compound, space group, system, functional, remark, result
ZrV5, Cmmm, -, HSE12s, doubtful: it relaxed to a cell whose proportions differ from the given one's by over 8%, volume per atom 14.7 Å³/atom
ordered CdSe0.5Te0.5, #115, -, HSE06@PBE, -, theoretical energy gap 1.21 eV
S, Cmcm, at 4.5 GPa, HSE06+D3, doubtful, direction-averaged hole mass m_h (harmonic mean) 0.445 m_e
TiRu2Ni, #123, lattice parameters set to WRu2Ni values, LAK, -, magnetization M 0.07 μB per atom